Simulation summary

* α-cristobalite SiO2(101) surface with 4.9 single silanol groups per nm², band of the Si-O stretch of O bonded to Hf and Si (mixed with the Hf-O stretch of O bonded to Hf and Si; one mode per cell) at the reacting site before the step Hf-O-H* + ZrCl4 → Hf-O-ZrCl3* + HCl (earlier: HfCl4 binds at O-H and loses Cl as HCl, then H2O replaces the grafted group's Cl with OH, releasing HCl (three times)), cell covering 1.6 square nanometres: PBEsol d_avg of the bonds involved in the stretching mode 1.619 angstrom
* otherwise H-covered Si(001)-2×1, band of the symmetric Si-H stretch of SiH3 bonded to Ge (mixed with the antisymmetric Si-H stretch of SiH3 bonded to Si; 2 modes per cell) at the reacting site after the step Si2H6(g) → SiH3* + SiH3* (at neighbouring atoms of two dimers in one row (bare Si and bare Ge)), 2.4 nm² cell: rev-vdW-DF2 (remark: the product may have lower forms) d_avg of the bonds involved in the stretching mode 1.496 angstrom